Computed values

| formula | system | functional | remark | relative contribution of the named vibration to the band [%] |
|---|---|---|---|---|
| α-cristobalite SiO2(101) with 4.9 single silanols per nm² | band of the bend of OH bonded to Si (the lower in wavenumber of 2 such; one mode per cell) at the reacting site after the step O-HfCl3* + NH3 → O-HfCl2(NH2)* + HCl (earlier: HfCl4 binds at O-H and loses Cl as HCl), 1.6 nm² cell | r2SCAN+rVV10 | the product may have lower forms | 71 |